## solid Tl(Me)3, molecular crystal, space group P-1
rev-vdW-DF2 results
mean bond length ⟨d(Tl–C)⟩: 2.255 Å
shortest intermolecular d(C···H): 2.63 Å
closest intermolecular H···H contact: 2.26 Å
closest intermolecular C···C contact: 3.62 Å
shortest intermolecular d(Tl···C): 3.16 Å